Calculations on Co on the Ni site (site 2 of 4) in tetragonal Ni₉Si₂Sb [P4/mmm, No. 123] (with 5.56% cobalt) with HSE06 yield a density of states within about 0.4 eV of the Fermi level of 0.346 states/eV per atom.
With rVV10, we obtain for hexagonal TaMo₂TiS₈ [P6̄m2, No. 187] a density of states within about 0.4 eV of the Fermi level of 0.330 states/eV per atom.
With rev-vdW-DF2, we obtain for W on the Nb site in monoclinic Al₅Nb [C2/c, No. 15] (site fraction 1/6) (remark: doubtful: the average over energy may be far from the value at the Fermi level itself, and can even change the other way) a density of states within about 0.4 eV of the Fermi level of 0.262 states/eV per atom.
Calculations on monoclinic Cu₂GeTe₃ (copper germanium telluride) [Cm, No. 8] with LDA yield a density of states within about 0.4 eV of the Fermi level of 0.234 states/eV per atom.
Calculations on a neutral vacancy on the S sublattice (site 1 of 8) in monoclinic NbZrHf₂S₈ [Pm, No. 6] (supercell of 24 atoms) with r2SCAN+D3(BJ) yield a density of states within about 0.4 eV of the Fermi level of 0.358 states/eV per atom.
With HSE06, we obtain for a neutral vacancy on the Se sublattice (next to 1 Ta and 2 Zr) in a sheet of Ta₂ZrHfSe₈ (supercell of 36 atoms) a density of states within about 0.4 eV of the Fermi level of 0.177 states/eV per atom.
With TM, we obtain for tetragonal IrFeLaSi₂ [I4̄m2, No. 119] a density of states within about 0.4 eV of the Fermi level of 0.535 states/eV per atom.
Calculations on a neutral vacancy on the Ca sublattice in cubic Mg₂Ca₆N [Fm3̄m, No. 225] (supercell of 36 atoms) with HSE06 yield a density of states within about 0.4 eV of the Fermi level of 0.639 states/eV per atom.
Calculations on Sn on the Co site in delafossite CoPtO₂ (site fraction 1/7) with OFR2 yield a density of states within about 0.4 eV of the Fermi level of 0.372 states/eV per atom.
Calculations on Cl on the F site in tetragonal RbF₂ [I4/mmm, No. 139] (site fraction 1/16) with HSE03 yield a density of states within about 0.4 eV of the Fermi level of 0.791 states/eV per atom.
Calculations on tetragonal Mn₄ZrCaSi₄ [P4/mmm, No. 123] with r2SCAN yield a density of states within about 0.4 eV of the Fermi level of 0.466 states/eV per atom, a spin polarisation near the Fermi level of -30.15 % and a largest spin moment on one atom of 2.482 μB.
With MS-PBEl, we obtain for a neutral vacancy on the N sublattice (next to 4 Mo and 2 Ti) in tetragonal Mo₂Ti₂N₃ [I4/mmm, No. 139] (supercell of 35 atoms) a density of states within about 0.4 eV of the Fermi level of 0.460 states/eV per atom.
Calculations on hexagonal Al₃Rh [P6₃/mmc, No. 194] with AM05 yield a density of states within about 0.4 eV of the Fermi level of 0.225 states/eV per atom.
With r2SCAN, we obtain for In on the Zn site in monoclinic ZnCoIr₂ [Cm, No. 8] (site fraction 1/9) a density of states within about 0.4 eV of the Fermi level of 0.697 states/eV per atom, a spin polarisation near the Fermi level of -36.47 %, a net spin moment of the cell of 25.13 μB and a largest spin moment on one atom of 2.143 μB.
With HISS, we obtain for monoclinic SnZrHf₂Se₈ [P2/m, No. 10] a density of states within about 0.4 eV of the Fermi level of 0.068 states/eV per atom.
With LDA, we obtain for neutral B at an interstitial site in rhombohedral InZr₂C [R3̄m, No. 166] (supercell of 52 atoms) a density of states within about 0.4 eV of the Fermi level of 0.354 states/eV per atom.
With PBEsol, we obtain for Zr on the Ti site in cubic Rh₆Ti₂B [Fm3̄m, No. 225] (site fraction 1/8) a density of states within about 0.4 eV of the Fermi level of 0.540 states/eV per atom.
Calculations on Sc4Sb3Te [Cmmm] with TM yield a density of states within about 0.4 eV of the Fermi level of 0.347 states/eV per atom.
Calculations on orthorhombic PbO₂ (lead dioxide) [Pnma, No. 62] with OFR2 yield a density of states within about 0.4 eV of the Fermi level of 0.575 states/eV per atom.
With OFR2, we obtain for Sr on the K site in rhombohedral KPtF₆ (potassium hexafluoroplatinate(V)) [R3̄m, No. 166] (with 12.5% strontium) a density of states within about 0.4 eV of the Fermi level of 0.885 states/eV per atom.
With PBEsol, we obtain for Mo substituting for W in WPt3 [P63/mmc] (1 in 6) a density of states within about 0.4 eV of the Fermi level of 0.643 states/eV per atom.
With PBEsol, we obtain for UNiPt4 [F-43m] (remark: doubtful) a density of states within about 0.4 eV of the Fermi level of 1.484 states/eV per atom.
With HSE06, we obtain for a neutral vacancy on the Fe sublattice (next to 4 Al, 2 Fe and 2 Ga) in tetragonal Al₂GaFe₅ [I4/mmm, No. 139] (supercell of 32 atoms) a density of states within about 0.4 eV of the Fermi level of 0.276 states/eV per atom, a spin polarisation near the Fermi level of -17.33 %, a net spin moment of the cell of 46.05 μB and a largest spin moment on one atom of 2.940 μB.
Calculations on orthorhombic Pt₂Ge [Pnma, No. 62] with PBEsol yield a density of states within about 0.4 eV of the Fermi level of 0.245 states/eV per atom.
Calculations on cubic GaPtMo₆ [Pm3̄, No. 200] with revTPSS (remark: doubtful: the average over energy may be far from the value at the Fermi level itself, and can even change the other way) yield a density of states within about 0.4 eV of the Fermi level of 0.683 states/eV per atom.
With HSE06, we obtain for a neutral P interstitial in tetragonal Pt₃CaP [I4mm, No. 107] (supercell of 25 atoms) a density of states within about 0.4 eV of the Fermi level of 0.341 states/eV per atom.
Calculations on In on the Sn site in trigonal Sn₂CuNi [P3̄m1, No. 164] (site fraction 1/18) with BEEF-vdW yield a density of states within about 0.4 eV of the Fermi level of 0.405 states/eV per atom.
Calculations on monoclinic In₅Rh₂ [C2/m, No. 12] with r2SCAN yield a density of states within about 0.4 eV of the Fermi level of 0.311 states/eV per atom.
With PBEsol, we obtain for V4PS8 [F-43m] a density of states within about 0.4 eV of the Fermi level of 0.652 states/eV per atom, a spin polarisation near the Fermi level of -1.02 % and a largest spin moment on one atom of 0.157 μB.
With HSE06, we obtain for Ta on the Ti site in tetragonal Pt₉Ti₂Zr [P4/mmm, No. 123] (site fraction 1/4) (remark: doubtful: the average over energy may be far from the value at the Fermi level itself, and can even change the other way) a density of states within about 0.4 eV of the Fermi level of 0.491 states/eV per atom.
With PBEsol, we obtain for Nb on the Pd site in hexagonal PdTiGe [P6̄2m, No. 189] (with 5.56% niobium) a density of states within about 0.4 eV of the Fermi level of 0.608 states/eV per atom.
Calculations on a neutral Ti-on-Sb antisite in Ti4N2PSb [P-6m2] (32-atom cell) with PBEsol yield a density of states within about 0.4 eV of the Fermi level of 0.554 states/eV per atom.